Simulation summary

Calculations on solid Li4Rb4(OtBu)8 (crystal type: molecular, space group: P21, formula units per primitive cell: 2) with rev-vdW-DF2 yield a mean Li-O bond length of 1.894 Å, a mean Rb-O bond length of 2.910 Å, a mean bridged lithium–lithium distance of 2.434 Å, a mean bridged Li-Rb distance of 3.218 Å, a mean bridged rubidium–rubidium distance of 4.125 Å and a smallest intermolecular H–H separation of 2.17 Å.